Simulation summary

Formula; Symmetry; Method; Theoretical Eg [eV]
Sr3PbTe4; R-3m; r2SCAN+rVV10; 2.09
ScAsTe3; Pnma; r2SCAN+rVV10; 0.49